Simulation summary

Rh2Hf5B12 (#166) / r2SCAN / volume: 10.0 Å^3/atom
CaNaHO (#8) / r²SCAN+rVV10 / formation energy per atom: -1.76 eV/atom